O13Sr5Ti4 in Ccce was studied in r2SCAN+rVV10 with PBEsol's Born charges and ε∞ (remark: this method missed its lab check; a very soft mode makes the permittivity uncertain along one axis; functionals disagree over twofold along one direction; functionals disagree on whether it's polar; the soft mode is very sensitive to the pseudopotentials), where its static relative permittivity (at 0 K) equals 396.0.